DFT results

Q: What does LDA give for MnPtNi₂ (P4/mmm, #123)?
A: The enthalpy of formation is -0.1 eV atom⁻¹.

Q: What does PET-OMat-S (machine-learned potential) give for FeMn4Ni4 (I4/mmm) (remark: not the ground state)?
A: The enthalpy of formation is 0.0 eV atom⁻¹.

Q: What does PBEsol give for SnGe₂SeTe₂ (P3̄m1, #164)?
A: The enthalpy of formation is -0.2 eV atom⁻¹.

Task: estimate the optPBE-vdW result for TiCu₅As (P4/mmm, #123) (remark: doubtful: it includes the strain energy of another functional's geometry).
Answer: enthalpy of formation 0.1 eV atom⁻¹

Q: What does PBEsol give for YScSn6 (P4/mmm)?
A: The enthalpy of formation is -0.4 eV atom⁻¹.

Task: estimate the r2SCAN result for Bi2SbS4 (Imma).
Answer: enthalpy of formation -0.3 eV atom⁻¹

Task: estimate the PBEsol result for Zr₁₀MnW (P1̄, #2).
Answer: enthalpy of formation 0.0 eV atom⁻¹

Task: estimate the PET-OMAD-S (machine-learned potential) result for TiV2TaSi4 (Pmm2) (remark: doubtful: it relaxed to a cell whose proportions differ from the given one's by over 8%).
Answer: enthalpy of formation -0.4 eV atom⁻¹

Q: What does PBEsol give for Zr₅Se₃S (Cm, #8)?
A: The enthalpy of formation is -1.3 eV atom⁻¹.

Task: estimate the AM05 result for MoPt₃Si₅ (P3m1, #156) (remark: doubtful: it includes the strain energy of another functional's geometry).
Answer: enthalpy of formation -0.3 eV atom⁻¹

Task: estimate the HSE06 result for BaSr₂MgAs₂O (I4mm, #107).
Answer: enthalpy of formation -1.5 eV atom⁻¹

Task: estimate the MACE-MPA-0 (machine-learned potential) result for ordered Ti₀.₇₅Zr₀.₂₅Ru (C2/m, #12).
Answer: enthalpy of formation -0.7 eV atom⁻¹